Calculated properties

tetragonal FeNi6Ga [P4/mmm, no. 123] by r²SCAN → density of states N(E) averaged over approximately E_F ± 0.4 eV 0.565 states/eV per atom, spin polarization near the Fermi level -45.90 %, largest single-site spin moment (m_max) 3.130 μB
hexagonal RuNi2Cu [P-6m2, no. 187], point defect Va(Ru) (q = 0), calculated in a cell of 36 atoms by r²SCAN → density of states N(E) averaged over approximately E_F ± 0.4 eV 1.175 states/eV per atom
monoclinic Sb8Se3 [C2/m, no. 12], point defect Va(Sb) (q = 0) (site 3 of 4), calculated in a cell of 44 atoms by BEEF-vdW → density of states N(E) averaged over approximately E_F ± 0.4 eV 0.235 states/eV per atom
Co2AgAl4 [R-3m] by MS0 → density of states N(E) averaged over approximately E_F ± 0.4 eV 0.428 states/eV per atom, spin polarization near the Fermi level -26.70 %, largest single-site spin moment (m_max) 1.028 μB
tetragonal MnCo2Sn [P4/mmm, no. 123], point defect Ge(Sn), 25% Ge-doped by HSE06 → density of states N(E) averaged over approximately E_F ± 0.4 eV 0.374 states/eV per atom, spin polarization near the Fermi level -24.71 %, total spin moment m_s of the cell 25.67 μB, largest single-site spin moment (m_max) 3.813 μB
orthorhombic ScHfZr6 [Amm2, no. 38], point defect Va(Hf) (q = 0), calculated in a cell of 32 atoms by r²SCAN → density of states N(E) averaged over approximately E_F ± 0.4 eV 0.999 states/eV per atom
tetragonal NbMoNi2Al4 [P-4m2, no. 115] by PBEsol → density of states N(E) averaged over approximately E_F ± 0.4 eV 0.861 states/eV per atom
pyrite-type palladium diselenide by AM05 → density of states N(E) averaged over approximately E_F ± 0.4 eV 0.556 states/eV per atom
MnIr3Al2 [P-3m1], Ge substituting for Al, 1 in 12 by r²SCAN → density of states N(E) averaged over approximately E_F ± 0.4 eV 0.276 states/eV per atom, spin polarization near the Fermi level 59.33 %, largest single-site spin moment (m_max) 3.853 μB
trigonal AgCu8In3 [P3m1, no. 156], point defect Va(Cu) (q = 0) (site 2 of 4), calculated in a cell of 36 atoms by HSE03 → density of states N(E) averaged over approximately E_F ± 0.4 eV 0.265 states/eV per atom
orthorhombic Nb5Mo [Cmmm, no. 65] by AM05 → density of states N(E) averaged over approximately E_F ± 0.4 eV 1.192 states/eV per atom
monoclinic BaSr2SnN [P2/m, no. 10], point defect Y(Ba), on 1 of 6 sublattice sites by r²SCAN → density of states N(E) averaged over approximately E_F ± 0.4 eV 0.797 states/eV per atom